Computed values

Crystal, System, Theory, Remark, Zinc-67 quadrupolar coupling C_Q [MHz], Asymmetry parameter η of the electric field gradient tensor
amorphous InGaZnO4 (a-InGaZnO4), "Zn atom (neighbours O at 1.93, 2.02, 2.02 and 2.03 Å; nearest metal In at 2.94 Å; 2.39 Å from the defect) at an O vacancy (charge +2; the missing O was bonded to 2 Ga and 1 Zn; nearest metals Ga at 2.3 Å, Zn at 2.4 Å, Ga at 2.4 Å, Ga at 3.1 Å and In at 3.5 Å)", HSE06 on r2SCAN geometries, such values missed their lab check; a learned potential made the glass, 36.7, 0.24